Computed values

Formula, Symmetry, Case, Theory, Remark, Result, lab value
tetragonal SnNiAu (001) surface, "I4/mmm, #139", 12.5 Å thick film, GGA-PBEsol, -, work function 4.51 eV, -
rhombohedral WSSe, "R3m, #160", "two-dimensional (2D) nanosheet, number of layers: 2", LDA, doubtful, ionization potential 5.85 eV, -
tetragonal Mg₂SO, "P4/mmm, #123", -, GGA-PBE, -, volume 14.1 Å³ per atom, -
HfTaN2, P-6m2, -, GGA-PBEsol, -, energy of formation -1.60 eV per atom, -
CoNiCu, I4mm, "(110) surface, 7.1 Å film", GGA-PBE, -, work function 4.64 eV, -
tetragonal Zr₃HfPb₄O₁₂, "I4mm, #107", -, GGA-PBE, doubtful: it includes the strain energy of another functional's geometry, energy of mixing from PbHfO3 and PbZrO3 in the P4mm structure 1.039 meV/atom, -
rhombohedral ZnCu₆, "R-3m, #166", -, GGA-PBEsol, -, density of states within about 0.2 eV of the Fermi level 0.281 states/eV per atom, -
monoclinic ordered SnS₁.₅Se₀.₅, "Cm, #8", -, PBE+D3(BJ), doubtful, hole mass (harmonic mean over directions) 0.766 m_e, -
orthorhombic Ni₃CoB₂ (110) surface, "Fmm2, #42", 5.4 Å thick film, WC, -, net moment 0.14 μB per atom, -
trigonal AlInNSb (11-20) surface, "P3m1, #156", 3.9 Å thick film, GGA-PBEsol, -, electron affinity 3.65 eV, -
orthorhombic chromium(II) orthosilicate (Cr₂SiO₄), "Fdd2, #43", "substitutional germanium impurity at the silicon site (Ge_Si), substitution level 1/4", GGA-PBEsol, -, net spin moment of the cell 0.000 μB; largest spin moment on one atom 3.550 μB, -
CuInO2, P3m1, "(11-20) surface, 8.6 Å film", r2SCAN+SOC, -, density of states within about 0.2 eV of the Fermi level 0.545 states/eV per atom, -
B2 RhSc (110) surface, -, 11.3 Å thick film, r²SCAN, -, mean distance to the nearest neighbour 2.724 Å; distance between the film's outermost nuclei 9.123 Å; shortest distance between two atoms 2.639 Å, -
monoclinic Ga2S3, Cc, "(010) surface, 12.8 Å film", HSE06@PBE, -, computed smallest direct gap 2.758 eV, bulk Ga2S3 (Cc): band gap 2.8 eV
orthorhombic ordered In₀.₅Al₀.₅N, "Pmn2₁, #31", "neutral aluminum-on-indium antisite defect (Al_In), 32-site supercell, all Δμ = 0 relative to the elemental phases", LDA, -, defect formation energy -3.10 eV, -
orthorhombic ordered Zr₀.₅Ti₀.₅Si (100) surface, "Pmn2₁, #31", 9.2 Å thick film, GGA-PBEsol, -, work function 3.75 eV, -